Crystal	Symmetry	Case	Functional	Energy of substitution [eV]
ScInGaN3	C2/m	Cd substituting for Ga (site 1 of 2), 1 in 4	DFT-r2SCAN	2.72